Simulation summary

PBEsol ΔSCF on r²SCAN+rVV10 geometries gives a C atom (in C7H12HfN; bonded to H, 2 C and Hf; one of 5 alike) of the adsorbed product of the step O-Hf(C5H5)(NMe2)2* + H2 → O-HfH(C5H5)(NMe2)* + HNMe2 (earlier: HfCp(NMe2)3 binds at O-H and loses NMe2 as HNMe2) on silanol-terminated SiO2 (α-cristobalite, (101) face) with 4.9 single ≡Si–OH sites per nm² (surface coverage 0.61 nm⁻²) (remark: not checked against measurements; the product may have lower forms) a core-level C 1s binding-energy shift (relative to C bonded to H, 2 C and Hf in gaseous HfCp(NMe2)3) of 0.39 eV.